Simulation summary

r2SCAN+rVV10 run on hafnium carbodiimide [Pbcn], partner: Cu(001), face: (1 0 0) (remark: relaxed again to a b axis 9% shorter than its try's) finished: work of adhesion to Cu(001) by r2SCAN+rVV10 = 0.88 J/m²
r2SCAN+rVV10 run on DyCo2SiB [P4/mmm], partner: Cu(001) finished: work of adhesion to Cu(001) by r2SCAN+rVV10 = 3.45 J/m²
r2SCAN+rVV10 run on TiNi9Ge2 [Cmmm], partner: Cu(001) finished: work of adhesion to Cu(001) by r2SCAN+rVV10 = 3.47 J/m², wetting ratio with Cu(001) by r2SCAN+rVV10 = 0.85, energy of the interface with Cu(001) by r2SCAN+rVV10 = 0.92 J/m²
r2SCAN+rVV10 run on ErReB4 [Pbam], partner: Cu(001) finished: work of adhesion to Cu(001) by r2SCAN+rVV10 = 3.35 J/m², wetting ratio with Cu(001) by r2SCAN+rVV10 = 0.82, energy of the interface with Cu(001) by r2SCAN+rVV10 = 1.77 J/m²
r2SCAN+rVV10 run on HfNF [R-3m], partner: Cu(001) finished: work of adhesion to Cu(001) by r2SCAN+rVV10 = 0.51 J/m²
r2SCAN+rVV10 run on Ta5(NH2)N8 [C2/m], partner: Cu(001) finished: work of adhesion to Cu(001) by r2SCAN+rVV10 = 0.50 J/m², wetting ratio with Cu(001) by r2SCAN+rVV10 = 0.12, energy of the interface with Cu(001) by r2SCAN+rVV10 = 2.22 J/m²
r2SCAN+rVV10 run on L12 Ni3Ge [Pm-3m], partner: Cu(001), face: (1 0 0) finished: work of adhesion to Cu(001) by r2SCAN+rVV10 = 5.05 J/m², wetting ratio with Cu(001) by r2SCAN+rVV10 = 1.23